rev-vdW-DF2 gives the band of the bend of OH bonded to Si (mixed with the Si-O stretch of OH bonded to Si; the 2nd highest in wavenumber of 3 such; 2 modes per cell) on a-SiO2 with 4.1 surface OH sites per nm² (1.5 nm² supercell) (remark: such values missed their lab check in r2SCAN+rVV10; one small patch, and a learned potential made the glass) a harmonic wavenumber (intensity-weighted mean) of 971 cm-1.